First-principles data

| compound | space group | system | theory | remark | result |
|---|---|---|---|---|---|
| scandium trialuminide | Pm-3m | randomly distributed Ni_Al substitutional defects, 12.0 per 100 lattice sites, or 16% of the Al sites, atoms at rest, averaged over directions | r2SCAN + Kubo-Greenwood on PBEsol geometries | - | residual resistivity 91.4 μΩ cm; residual resistivity per defect concentration 7.6 μΩ cm per % of sites |
| Ni2Al3 | P-3m1 | randomly placed F atoms on Ni sites, 6.0 per 100 lattice sites, or 15% of the Ni sites, atoms at rest, averaged over directions | LDA + Kubo-Greenwood on PBEsol geometries | many defects may have changed form on relaxing | residual resistivity 113 μΩ cm; residual resistivity per defect concentration 19 μΩ cm per % of sites |
| copper dialuminide | I4/mcm | randomly distributed Mo_Al substitutional defects, 11.9 per 100 lattice sites, or 18% of the Al sites, atoms at rest, averaged over directions | r2SCAN + Kubo-Greenwood on PBEsol geometries | a cell changed shape, which a film might not allow | residual resistivity 138 μΩ cm; residual resistivity per defect concentration 12 μΩ cm per % of sites |
| titanium disilicide | Fddd | randomly distributed Pd_Ti substitutional defects, 11.9 per 100 lattice sites, or 36% of the Ti sites, atoms at rest, averaged over directions | PBEsol + Kubo-Greenwood | - | residual resistivity 204 μΩ cm; residual resistivity per defect concentration 17 μΩ cm per % of sites |
| Al3Ti | I4/mmm | randomly placed Ti atoms on Al sites, D022 structure, 3.1 per 100 lattice sites, or 4% of the Al sites, begun with parallel moments, atoms at rest, averaged over directions, two spin channels in parallel | PBEsol + Kubo-Greenwood | spin mixing could raise it; relaxed without spin | residual resistivity 76.9 μΩ cm; residual resistivity per defect concentration 25 μΩ cm per % of sites |
| NiSi | Pnma | randomly placed Pd atoms on Ni sites, 3.1 per 100 lattice sites, or 6% of the Ni sites, atoms at rest, averaged over directions | PBEsol + Kubo-Greenwood | the extrapolation to zero broadening is over 20% unsure; may be somewhat high, as the method gives the perfect crystal a resistivity too | residual resistivity 3.9 μΩ cm; residual resistivity per defect concentration 1.2 μΩ cm per % of sites |
| a-Co₆₅Ta₃₅ | - | melt-quenched, begun with parallel moments, atoms at rest, two spin channels in parallel | LDA + Kubo-Greenwood on PBEsol geometries | the same calculation in PBEsol missed its lab check on glasses; spin mixing could raise it; from only two cells; a learned potential made the glass | residual resistivity 144 μΩ cm |
| a-Ru₄₈Al₁₂C₄₀ | - | melt-quenched, atoms at rest | PBEsol + Kubo-Greenwood | the same calculation in r2SCAN missed its lab check on glasses; some light atoms bonded to each other; a learned potential made the glass | residual resistivity 244 μΩ cm |
| Rh | Fm-3m | randomly placed Sb atoms on Rh sites, 12.0 per 100 lattice sites, atoms at rest, averaged over directions | LDA + Kubo-Greenwood on PBEsol geometries | - | residual resistivity 46.7 μΩ cm; residual resistivity per defect concentration 3.9 μΩ cm per % of sites |
| cobalt disilicide | Fm-3m | randomly distributed Sn_Si substitutional defects, 5.8 per 100 lattice sites, or 9% of the Si sites, atoms at rest, averaged over directions | PBEsol + Kubo-Greenwood | the extrapolation to zero broadening is over 20% unsure | residual resistivity 8.4 μΩ cm; residual resistivity per defect concentration 1.4 μΩ cm per % of sites |
| molybdenum | Im-3m | randomly distributed Cl_Mo substitutional defects, 12.0 per 100 lattice sites, atoms at rest, averaged over directions | r2SCAN + Kubo-Greenwood on PBEsol geometries | many defects may have changed form on relaxing | residual resistivity 92.7 μΩ cm; residual resistivity per defect concentration 7.7 μΩ cm per % of sites |
| Co2Si | Pnma | randomly placed Si vacancies, 6.2 per 100 lattice sites, or 19% of the Si sites, begun with parallel moments, atoms at rest, averaged over directions, two spin channels in parallel | r2SCAN + Kubo-Greenwood on PBEsol geometries | may be somewhat high, as the method gives the perfect crystal a resistivity too; spin mixing could raise it; unreliable and perhaps mostly an artifact, as the method gives even the perfect crystal a sizable resistivity; the host has few or slow carriers, so it may be off severalfold; any ferromagnetism of this host is weak, and may not be real; not fully relaxed; this functional tends to overestimate metals' moments | residual resistivity 106 μΩ cm; residual resistivity per defect concentration 17 μΩ cm per % of sites |
| trinickel aluminide | Pm-3m | O atoms randomly occupying interstitial sites, 12.0 per 100 lattice sites, begun with parallel moments, atoms at rest, averaged over directions, two spin channels in parallel | r2SCAN + Kubo-Greenwood on PBEsol geometries | not checked against measurements; spin mixing could raise it; any ferromagnetism of this host is weak, and may not be real; this functional tends to overestimate metals' moments | residual resistivity 150 μΩ cm; residual resistivity per defect concentration 12 μΩ cm per % of sites |
| nickel disilicide | Fm-3m | randomly distributed Al_Si substitutional defects, 5.8 per 100 lattice sites, or 9% of the Si sites, atoms at rest, averaged over directions | PBEsol + Kubo-Greenwood | the extrapolation to zero broadening is over 20% unsure | residual resistivity 8.4 μΩ cm; residual resistivity per defect concentration 1.4 μΩ cm per % of sites |